DFT results

Formula & Symmetry & Case & Theory & Remark & Result & measured \\
\hline
α-Li$_{2}$O & - & gap: HSE06, wavelength: 589, thickness: 500 & r²SCAN with independent particles and HSE06's gap, at long wavelengths & - & index of refraction n(λ → ∞) at the independent-particle level 1.61; static birefringence Δn (IPA) 0.000 & refractive index 1.644 (at 589.3 nm, 293 K) \\
orthorhombic NiMnF$_{8}$ (nickel manganese fluoride) & Imm2 & - & r²SCAN+rVV10 & - & compression modulus 62 GPa & - \\
rhombohedral LiCr$_{4}$N$_{5}$ (lithium chromium nitride) & R$\bar{3}$m & (10$\bar{1}$4) face & r2SCAN meta-GGA & - & work function Φ 4.62 eV & - \\
cubic IrCo$_{7}$Li$_{8}$C$_{32}$O$_{32}$ & P$\bar{4}$3m & - & r2SCAN meta-GGA & - & volume 17.4 Å^3/atom & - \\
Sc7As3S6 & P-31m & - & r2SCAN meta-GGA & - & theoretical density 3.59 g/cm³; cohesion energy 5.36 eV atom⁻¹ & - \\
orthorhombic Ti$_{3}$SiB$_{5}$ & Cmcm & - & r2SCAN meta-GGA & - & enthalpy of formation -0.96 eV atom⁻¹ & - \\
monoclinic BePtBr$_{6}$ (beryllium platinum bromide) & Cm & (021) face & r2SCAN meta-GGA & - & surface energy γ 0.16 J m⁻² & - \\
triclinic AlGa$_{2}$ZnLi$_{3}$S$_{7}$ & P1 & - & r²SCAN+rVV10 & - & compression modulus 55 GPa & - \\
orthorhombic Ra$_{3}$Ge$_{2}$Si$_{2}$Se & Pnma & neutral missing selenium atom & r²SCAN+rVV10 & - & ΔM$_{tot}$ per vacancy 0.00 μB & - \\
tetragonal Ca$_{2}$Pd$_{7}$Al intermetallic & P4/mmm & - & r2SCAN meta-GGA & - & enthalpy of formation -0.65 eV atom⁻¹ & - \\
monoclinic TiGe$_{2}$O$_{6}$ & C2/c & helium interstitial & r2SCAN meta-GGA & - & binding energy E$_{b}$ of one inserted He atom -0.31 eV; ΔV on adding one He atom 3.5 Å3; change in total magnetization of the cell upon insertion of one He atom 0.00 μB & - \\
tetragonal Ir$_{3}$PdSi$_{2}$ (iridium palladium silicide) & P$\bar{4}$m2 & - & r2SCAN meta-GGA & - & G 78 GPa; elastic modulus 211 GPa & - \\
ThScBi & I4/mmm & (103) surface & r²SCAN+rVV10 & - & work function Φ 3.51 eV & - \\
Y3AsTe3 & I4132 & - & r²SCAN+rVV10 & - & enthalpy of formation -1.71 eV atom⁻¹ & - \\
orthorhombic CdMnSn$_{2}$O$_{7}$ (cadmium manganese tin oxide) & Cmcm & - & r2SCAN meta-GGA & - & largest atomic magnetic moment 2.31 μB; saturation magnetization 0.00 T; ferromagnetic stabilization energy relative to the lowest competing magnetic order -16 meV per magnetic atom & - \\
monoclinic Th$_{2}$TiO$_{6}$ (thorium titanium oxide) & C2/c & - & r2SCAN meta-GGA & - & theoretical density 7.96 g/cm³; E$_{hull}$ (compound itself excluded from the hull) 98 meV per atom; cohesion energy 7.54 eV atom⁻¹ & - \\
tetragonal BaLa$_{2}$NiO$_{5}$ (barium lanthanum nickel oxide) & P$\bar{4}$2$_{1}$m & (100) face & r²SCAN+U+rVV10 & may be polar & surface energy γ 1.67 J m⁻² & - \\
olivine-type Cd2GeO4 & Pnma & - & HSE06 hybrid DFT & - & calculated energy band gap 2.83 eV & band gap 3.15 eV (indirect) \\
orthorhombic In$_{2}$WO$_{4}$ (indium tungsten oxide) & P2$_{1}$2$_{1}$2$_{1}$ & - & r²SCAN+rVV10 & - & magnetic moment per atom 0.00 μB/atom & - \\
cubic NaDyO$_{2}$ (sodium dysprosium oxide) & Fd$\bar{3}$m & - & r²SCAN+rVV10 & - & theoretical density 6.63 g/cm³; E$_{hull}$ (compound itself excluded from the hull) 17 meV per atom & - \\
triclinic Ir$_{2}$Rh$_{5}$Ta$_{4}$Hf$_{2}$Sb$_{7}$ & P1 & ($\bar{1}$11) face & r2SCAN meta-GGA & may be polar & surface energy γ 1.82 J m⁻² & - \\
eta-carbide-type Co$_{3}$Mo$_{3}$N & - & - & r2SCAN meta-GGA & - & volume 11.9 Å^3/atom & - \\
trigonal Al$_{2}$GaSe$_{2}$S$_{2}$ & P$\bar{3}$m1 & - & G₀W₀@r²SCAN & - & calculated QP gap at the G0W0 level 2.98 eV & - \\
triclinic WNbCsO$_{5}$F$_{2}$ & P1 & - & r²SCAN+rVV10 & - & calculated minimum direct energy gap 3.33 eV & - \\